Calculated properties

Compound; Symmetry; Functional; Density [g/cc]; Decomposition energy (negative if stable) [meV per atom]; Atomization energy per atom [eV per atom]; DOS at the Fermi level [per eV per atom]
Ru₂VSi; Fm3̄m, #225; DFT-r2SCAN; 9.11; -76; 6.13; 0.51